DFT results

Q: What does GGA-PBEsol give for Np4S3O in #221?
A: The incompressibility is 115 GPa.

Task: estimate the LDA result for AuCuIn in #107.
Answer: density of states within about 0.4 eV of the Fermi energy 0.315 states/eV per atom

Q: What does HSEsol give for the (010) face of BaPd2Al5 in #71 (11.0 Å thin film)?
A: The calculated band gap E_g is 0.00 eV.

Task: estimate the r²SCAN result for SnP2 in #205.
Answer: calculated band gap E_g 0.00 eV

Task: estimate the r²SCAN result for the (010) face of Sn5GeSe6 in #12 (18.7 Å thin film).
Answer: E_surf 0.26 J m-2

Q: What does GGA-PBEsol give for ordered Mg0.2Zn0.8Se in #82?
A: The C13 is 50.83 GPa, the C33 is 81.76 GPa, the C44 is 34.23 GPa, the ν_H is 0.321, the polycrystalline longitudinal sound velocity is 4.382 km/s and the transverse acoustic velocity v_T in polycrystalline form is 2.249 km/s.

Q: What does GGA-PBEsol give for Ca replacing Y (12-fold site) in Y3Cu4Si4 in #12 (1 in every 9 substituted)?
A: The density of states within about 0.4 eV of the Fermi energy is 0.290 states/eV per atom.

Task: estimate the r²SCAN result for PtAu4Ag4 in #139.
Answer: heat of formation -0.06 eV atom⁻¹

Q: What does WC give for the (110) face of GaGe2Bi in #122 (10.6 Å thin film)?
A: The work function is 4.28 eV.

Task: estimate the SG4 result for MgLaCu2Ga2 in P-3m1.
Answer: density of states within about 0.2 eV of the Fermi energy 0.593 states/eV per atom

Q: What does SCAN give for the (100) face of Ba2CdAsBi in #36 (9.4 Å thin film)?
A: The ionisation energy is 3.37 eV.

Task: estimate the r²SCAN result for neutral Ar at an interstitial site in C15 RbBi2 (24-atom supercell, Bi-rich conditions) (remark: doubtful: it includes the strain energy of another functional's geometry).
Answer: defect formation enthalpy ΔH_f 2.76 eV

Q: What does B3PW91 give for ordered Rb1.5K0.5AgSb in #6?
A: The calculated largest E_g near the Fermi energy is 2.196 eV and the calculated electronic gap between occupied and empty levels is 2.196 eV.

Task: estimate the HSE result for the (110) surface of V2NbTa2C5 in I4/mmm (8.7 Å film) (remark: doubtful: it includes the strain energy of another functional's geometry).
Answer: E_surf 1.38 J m-2

Task: estimate the r²SCAN result for Pb replacing Sn in RbSnBi in #186 (1 in every 8 substituted).
Answer: lattice constant a 4.595 Å, cell length c 13.59 Å, mean dopant-site bond length (CN = 3) 3.072 Å and lattice volume change on a per-atom basis 0.414 %

In the lab, undoped GaN (zincblende, F-43m) shows a band gap of 3.3 eV (low temperature).
Task: estimate the HSE result for Cr replacing Ga in cubic gallium mononitride (with 3.7% chromium) (remark: doubtful: the cells may be in different spin or electronic states, so their differences needn't come from the stated change).
Answer: calculated largest E_g near the Fermi energy 1.522 eV